Computed values

GGA-PBE gives VW3 (Cmmm) (+1% biaxial strain in the (001) plane) a computed band gap of 0.0 eV. HSE03 gives Sb<sub>4</sub>GaAlAs<sub>6</sub> (P3m1, No. 156) a computed band gap of 0.0 eV. TPSS predicts that tantalum niobium carbide (Ta<sub>3</sub>NbC<sub>4</sub>) (C2/m, No. 12) (uniaxial [001] strain of +1%) has a computed band gap of 0.0 eV. HSE06 predicts that CuWO4 (P-1) has a computed band gap of 2.8 eV. In experiments on CuWO4 (P-1), the band gap is 2.25 eV. HSE06 gives a free-standing 2D crystal of platinum selenide (PtSe<sub>2</sub>) (uniaxially strained in-plane by +1.2%, normal to a shortest lattice vector) a computed band gap of 1.9 eV. PW91 predicts that vanadium tungsten nitride (VWN<sub>2</sub>) (R-3m, No. 166) (keeping the TiWN<sub>2</sub> lattice) has a computed band gap of 0.0 eV. GGA-PBE gives hafnium niobium oxide (HfNb<sub>3</sub>O<sub>8</sub>) (Immm, No. 71) ((001) biaxial strain, ε<sub>∥</sub> = -3%, ε<sub>⊥</sub> = 0) a computed band gap of 0.0 eV. GGA-PBE predicts that Hf<sub>5</sub>SiN<sub>8</sub> (R-3m, No. 166) has a computed band gap of 1.0 eV. PBEsol+D3(BJ) predicts that magnesium cadmium chloride (Mg<sub>2</sub>CdCl<sub>6</sub>) (C2/m, No. 12) has a computed band gap of 4.0 eV. HSE06 gives monoclinic AlCl3 (#12) a computed band gap of 6.6 eV. GGA-PBE predicts that niobium tantalum phosphide (NbTa<sub>3</sub>P<sub>4</sub>) (Pm, No. 6) (uniaxial [100] strain of +1.2%) has a computed band gap of 0.0 eV. GGA-PBEsol gives IrPt<sub>3</sub>Ge<sub>2</sub>Si<sub>2</sub> (Pm, No. 6) a computed band gap of 0.0 eV. HSE06 gives MoSTe (P3m1, No. 156) ((0001) biaxial strain, ε<sub>∥</sub> = +2%, ε<sub>⊥</sub> = 0) (remark: doubtful: the step to a band edge, which was taken from another method's bands, may not hold here) a computed band gap of 0.0 eV. GW (G₀W₀@PBE) predicts that Ge<sub>3</sub>Si<sub>5</sub> (Cm, No. 8) (uniaxial [100] strain of +1.5%) has a computed band gap of 0.8 eV. HSE06 gives a free-standing 2D crystal of tungsten molybdenum selenide (WMoSe<sub>4</sub>) (uniaxially strained in-plane by +3.6%, normal to a shortest lattice vector) a computed band gap of 1.9 eV. HSE06 predicts that zirconium titanium sulfide (ZrTiS<sub>4</sub>) (P-4m2, No. 115) has a computed band gap of 1.0 eV.